First-principles data

Within PBEsol, an isolated sheet of MoSnS4 (on the lattice of ZrSnS4) is found to have a workfunction of 5.8 eV.
Within PBE+D3(BJ), SiZr2GeO8 [No. 25] is found to have a maximum distance from Zr to its first-shell neighbors of 2.018 Å.
Within PET-OMAD-S (machine-learned potential), ZnSiN2 [No. 156] (+1% uniaxial strain along [0001], other dimensions held) (remark: without LO-TO splitting) is found to have a maximum zone-center phonon frequency (no LO-TO splitting) of 987 1/cm.
An isolated sheet of GeBiGaTe4 (on the lattice of GeBiSbTe4) was studied in PBEsol, where its average nearest-neighbor distance ⟨dNN⟩ equals 2.888 Å, its thickness d from the bottommost to the topmost atom equals 10.36 Å and its average Ga-site bond length (6 nearest neighbors) equals 2.887 Å.
ordered W0.5Mo0.5Te2 [No. 187] was studied in HSE06, where its calculated Eg equals 1.1 eV.
Within rVV10, CdGe2I6 [P-3m1] is found to have a formation energy from the elements of -0.8 eV per atom.
Within PBEsol, VFeTiO5 [No. 8] is found to have a volume of 11 Å3/atom.
BN [F-43m] was studied in WC, where its hole effective mass mh* harmonically averaged over directions equals 0.521 m₀.
Within SevenNet-0 (machine-learned potential), Sn3Ge4Se4Te3 [No. 160] is found to have a VRH shear modulus G of 15.30 GPa, a Young's modulus (Voigt–Reuss–Hill average) of 39.93 GPa, an elastic modulus C11 of 72.15 GPa, an elastic modulus C12 of 25.08 GPa, an elastic modulus C13 of 23.47 GPa and an elastic modulus C33 of 36.52 GPa.
Ni2AsBr [No. 156] (at 4 GPa) was studied in rVV10 (remark: doubtful), where its c-axis lattice parameter equals 6.562 Å.
Li4SiGeO6 [No. 8] (-1.2% uniaxial strain along [001]) was studied in PBEsol, where its maximum distance from Si to its first-shell neighbors equals 1.699 Å and its mean ε_trans equals 0.336 %.
Within PBEsol, Na2YSe2F [Cmmm] (remark: without LO-TO splitting) is found to have a maximum zone-center phonon frequency (no LO-TO splitting) of 386 1/cm.